When Bi3PbPt4HfSc3 (#215) is calculated with DFT (r2SCAN), the shear modulus is 50 GPa and the Young's modulus is 131 GPa. When B3 TiN is calculated with DFT (r2SCAN), the shear modulus is 92 GPa and the Young's modulus is 241 GPa. When TiN (Fm-3m) is measured, the Young's modulus is 450 GPa (298 K). When TiN (cubic, Fm-3m) is measured, the shear modulus is 192 GPa. We ran DFT (r2SCAN) on Al3MnCa2 (#194) and found that its shear modulus is 50 GPa and its Young's modulus is 116 GPa. When Pt2IrCo3 (#123) is calculated with DFT (r2SCAN), the shear modulus is 109 GPa and the Young's modulus is 283 GPa. When PbI2 (#225) is calculated with DFT (r2SCAN), the shear modulus is 7 GPa and the Young's modulus is 19 GPa. When PbI2 (CdI2 type, P-3m1) is measured, the shear modulus is 6.59 GPa (298 K, Hill average from single-crystal constants, Brillouin scattering). We ran DFT (r2SCAN) on Ga3IrTh5P3 (#156) and found that its shear modulus is 46 GPa and its Young's modulus is 121 GPa. When Ba2Ge (#62) is calculated with DFT (r2SCAN), the shear modulus is 12 GPa and the Young's modulus is 32 GPa. We ran DFT (r2SCAN) on ZrO2 (#205) and found that its shear modulus is 99 GPa and its Young's modulus is 261 GPa. Measurements on ZrO2 (monoclinic, P21/c) find a shear modulus of 96.5 GPa. Measurements on ZrO2 (phase not stated) find a Young's modulus of 200 GPa.